PET-OMat-S+D3(BJ) (machine-learned potential) gives AlIn2GaAsP3 in Cm an energy of mixing from AlIn2GaAs4 and AlIn2GaP4 in the P-42m structure of 4.900 meV/atom.